Task: estimate the GW (G0W0 from r2SCAN) result for ordered InBr₀.₅Cl₀.₅ (Pmmn, #59) (m/n superlattice, m = 4, n = 4).
Answer: calculated band gap Eg 2.1 eV

Q: What does hybrid DFT (HSE06) give for Cs2Al2BiAsH2 (P3m1) (2 + 2 superlattice)?
A: The calculated band gap Eg is 0.4 eV.

Q: What does AM05 give for AlSiP (P3m1, #156)?
A: The calculated band gap Eg is 0.9 eV.

Q: What does hybrid DFT (HSE06) give for ordered Fe₃Al₀.₅Ga₀.₅ (P4/mmm, #123) (m/n superlattice, m = 1, n = 1)?
A: The calculated band gap Eg is 0.0 eV.

Q: What does PBEsol+SOC give for Sr2CdSi (Amm2)?
A: The calculated band gap Eg is 0.0 eV.

Q: What does hybrid DFT (HSE06) give for C15 TiCo₂ (Fd3̄m, #227)?
A: The calculated band gap Eg is 0.0 eV.

Task: estimate the r2SCAN+D3(BJ) result for ordered ZnSe₀.₅S₀.₅ (P4̄m2, #115) (m/n superlattice, m = 2, n = 2).
Answer: calculated band gap Eg 2.2 eV

Q: What does vdW-DF give for NaCaSb (F-43m)?
A: The calculated band gap Eg is 2.1 eV.